CH3F adsorbed on the (131) surface of C54-phase TiSi2 with mixed Si/Ti termination (lattice parameters a < b < c) | rev-vdW-DF2 | shortest bond from adsorbate F to surface Ti: 2.15 Å | longest C-H bond length within the adsorbate: 1.10 Å | C-F bond length within the adsorbate: 1.45 Å